HfZrO4 [Pc], W on Hf's site next to a vacancy of O, polar orthorhombic phase, Hf and Zr in alternate (001) planes, charge +3, spin 1/2, on the O site with 2 Hf and 2 Zr at a mean 2.19 Å, about C1 symmetry, nucleus: Hf with 7 O at 1.98 to 2.83 Å, 3.96 Å from the atom with the most spin / HSE06 (remark: hardly checked against measurements for such a metal; the isotropic part lacks core polarization) / principal ¹⁷⁷Hf hyperfine value (smallest in size): 4.36 MHz / principal ¹⁷⁷Hf hyperfine value (middle in size): 4.48 MHz / principal ¹⁷⁷Hf hyperfine value (largest in size): 5.82 MHz
baddeleyite-type HfO2, silicon–magnesium complex (SiHf–MgHf), charge -1, spin 1/2, about C1 symmetry, nucleus: Hf with 7 O at 2.03 to 2.33 Å, 3.51 Å from the atom with the most spin / HSE06 (remark: this charge is never the stable one; the isotropic part lacks core polarization) / principal ¹⁷⁷Hf hyperfine value (smallest in size): -8.16 MHz / principal ¹⁷⁷Hf hyperfine value (middle in size): -9.95 MHz / principal ¹⁷⁷Hf hyperfine value (largest in size): -10.5 MHz
beta-Ga2O3 [C2/m], Hf on Ga's site next to Li on Ga's site, charge 0, spin 1/2, on the Ga site with 6 O at a mean 2.00 Å and the Ga site with 6 O at a mean 2.00 Å, about C1 symmetry, nucleus: Hf with 6 O at 1.93 to 2.23 Å, part of the defect, 4.73 Å from the atom with the most spin / HSE06 (remark: the isotropic part lacks core polarization) / principal ¹⁷⁷Hf hyperfine value (smallest in size): -0.07 MHz / principal ¹⁷⁷Hf hyperfine value (middle in size): -0.14 MHz / principal ¹⁷⁷Hf hyperfine value (largest in size): -0.16 MHz